First-principles data

Q: What does r²SCAN, without spin-orbit coupling, over all directions give for Ag2SiO3 in P212121?
A: The conduction-band effective mass is 0.51 m0.

Task: estimate the r²SCAN+rVV10 result for a PdNa2Br6(100) slab in P21/c.
Answer: surface formation energy 0.2 J m-2

Task: estimate the r²SCAN+D4 result for MoCu2Se4 in I-42m.
Answer: shear modulus of elasticity 19 GPa and modulus of elasticity in tension 46 GPa

Q: What does HSEsol give for BiIn7As8S32 in I-4?
A: The ΔEf is -0.2 eV atom⁻¹.

Task: estimate the r²SCAN result for AcNaS2 in R-3m.
Answer: compression modulus 37 GPa

Q: What does r²SCAN give for a Va_{Co} (q = 0) center in Co6Fe in C2/m?
A: The net magnetic moment of the vacancy supercell relative to the pristine supercell is -1.83 μB.

Q: What does r²SCAN give for Ni2CaSi3 in I4/mmm?
A: The average volume per atom is 15 Å3/atom.

Task: estimate the r²SCAN+U result for CoNa4O3 in Cc.
Answer: compression modulus 52 GPa

Task: estimate the r²SCAN result for Ti4CH3 in R-3m.
Answer: magnetization M 0.0 μB per atom

Q: What does r²SCAN+rVV10 give for a GaLaTe2(11-2) slab in P21/m?
A: The surface formation energy is 0.6 J m-2.

Task: estimate the HSE result for Ba2PBr in R-3m.
Answer: theoretical bandgap energy 1.9 eV

Q: What does r²SCAN give for the (01-11) surface of Tl3Te2 in P-3m1?
A: The work function Φ is 4.7 eV.

Task: estimate the r²SCAN+rVV10 result for ZrCa35N12Te18 in P1.
Answer: calculated density 4.07 g/cm^3, energy above the convex hull of competing phases 52 meV/atom, E_coh per atom 4.37 eV atom⁻¹ and density of states at the Fermi level 0.00 per eV per atom

Q: What does r²SCAN+rVV10 give for GaInCuAgTe4 in I-4?
A: The ΔEf is -0.3 eV atom⁻¹.

Task: estimate the r²SCAN result for V3Ta3C in Fd-3m.
Answer: average volume per atom 14 Å3/atom

Q: What does HSE give for schafarzikite-type NiSb2O4?
A: The magnetization M is 0.0 μB per atom.